{"compound": "monoclinic HfO2", "space_group": "P2_1/c", "system": "N-on-O substitution complexed with a Nb-on-Hf substitution (N_{O}–Nb_{Hf})", "method": "r²SCAN", "relative energy of the most stable configuration found at 3.84 Å separation (q = 0, closest pair set to zero) [eV]": 0.49, "relative energy of the most stable configuration found at 4.02 Å separation (q = 0, closest pair set to zero) [eV]": 0.50, "relative energy of the most stable configuration found at 4.24 Å separation (q = 0, closest pair set to zero) [eV]": 0.52, "relative energy of the most stable configuration found at 4.36 Å separation (q = 0, closest pair set to zero) [eV]": 0.53, "relative energy of the most stable configuration found at 4.45 Å separation (q = 0, closest pair set to zero) [eV]": 0.49, "relative energy of the most stable configuration found at 4.49 Å separation (q = 0, closest pair set to zero) [eV]": 0.42}
{"compound": "wurtzite GaN", "system": "As-on-N substitution complexed with a Ge-on-Ga substitution (As_{N}–Ge_{Ga})", "method": "r²SCAN", "relative energy of the most stable configuration found at 3.23 Å separation (q = +1, closest pair set to zero) [eV]": 0.31, "relative energy of the most stable configuration found at 3.73 Å separation (q = +1, closest pair set to zero) [eV]": 0.20, "relative energy of the most stable configuration found at 3.74 Å separation (q = +1, closest pair set to zero) [eV]": 0.17, "relative energy of the most stable configuration found at 4.54 Å separation (q = +1, closest pair set to zero) [eV]": 0.13}